Calculated properties

1. Mn4OSe3 in I-42m, No. 121: BEEF-vdW computed minimum direct energy gap 1.30 eV
2. ZnGe5As2 in P-4m2: r²SCAN+rVV10 formation enthalpy -0.09 eV per atom
3. CaBe2N2 in P4/mbm, No. 127: DFT-HSE06 computed band gap E_g 1.89 eV
4. MnV2O6 in I4_122, No. 98: DFT-PBE calculated density 1.28 g/cc, cohesion energy 5.86 eV per atom